- the reaction cyclo[C(CH2CH3)CH2CH2CHCHCH]* → cyclo[C(CH2CH3)CH2CHCHCHCH]* + H* on Ru(10-15): RPBE//rev-vdW-DF2 (remark: not checked against measurements) Δ$_{r}$E for separately adsorbed species -0.21 eV